DFT results

Compound & Space group & Theory & Bulk modulus B_0 [GPa] \\
\hline
Ti₇NbN₈ & #225 & r2SCAN & 301 \\
Ba₂Ag₃Ga & #44 & r2SCAN+rVV10 & 39 \\
BaCu₂O₃ & #65 & r2SCAN+U & 98 \\
SrRh2P2 & I4/mmm & r2SCAN & 95 \\
CoPO₄ & #9 & r2SCAN+U & 20 \\
ThAu₂Si₂ & #139 & r2SCAN & 137 \\
Li3MgZn & R3m & r2SCAN & 27 \\
Hf₄Co & #63 & r2SCAN & 117 \\
Mn₆Zn₂CN & #123 & r2SCAN & 118 \\
IrGa₂Si₂ & #12 & r2SCAN & 137 \\
BaGa₂O₄ & #173 & r2SCAN & 79 \\
CaFe₂As₂ & #139 & r2SCAN & 62 \\